DFT results

Zr2Pt3PdSi4 (space group No. 115) by HSE06 -> D(E) averaged from about 0.4 eV below to about 0.4 eV above EF 0.272 states/eV per atom
NdRhSi3 (space group No. 107), Ge_Si defect (4-fold site), 16.7% Ge by r2SCAN -> D(E) averaged from about 0.4 eV below to about 0.4 eV above EF 0.592 states/eV per atom, spin polarization near the Fermi level 49.08 %, net μ_spin per cell 6.334 Bohr magnetons, highest spin magnetic moment among all atomic sites 2.808 Bohr magnetons